Calculations on the (100) facet of CdGeO3 perovskite (slab thickness = 10.6 Å) with mTASK yield an ionization energy of 5.67 eV. Calculations on the (010) facet of S3Sc2 (No. 15) (slab thickness = 16.3 Å) with N12 yield an ionization energy of 5.54 eV. Calculations on the (11-20) facet of CdMgTe2 (No. 160) (slab thickness = 11.4 Å) with DFT (PBEsol) yield an ionization energy of 5.49 eV. With HSE06+D3, we obtain for a sheet of P2PdS6 (No. 5) (1L) an ionization energy of 6.77 eV. Calculations on the (110) facet of Se3Sn2Sr (No. 26) (slab thickness = 11.3 Å) with DFT (r2SCAN) yield an ionization energy of 4.26 eV. With HISS, we obtain for Ga substituting for Sn in a sheet of Sn2HfF8 (1 in 8) (remark: doubtful) an ionization energy of 6.09 eV. With DFT (PBEsol), we obtain for the (001) facet of O4SbSc (No. 14) (slab thickness = 10.5 Å) an ionization energy of 6.87 eV. Calculations on the (001) facet of O4TiV (No. 11) (slab thickness = 17.9 Å) with LDA+U yield an ionization energy of 5.05 eV. Calculations on the (010) surface of La2MnNiO6 (P21/c) (8.1 Å film) with DFT (PBEsol) yield an ionization energy of 4.82 eV. With r2SCAN+SOC, we obtain for the (11-20) facet of N2WZn (No. 194) (slab thickness = 7.2 Å) an ionization energy of 3.99 eV. With DFT (r2SCAN), we obtain for the (100) surface of K2TlPO4 (Imm2) (8.5 Å film) an ionization energy of 5.37 eV. Calculations on the (100) facet of Ag2GeMgO4 (No. 82) (slab thickness = 12.5 Å) with DFT (r2SCAN) yield an ionization energy of 6.22 eV.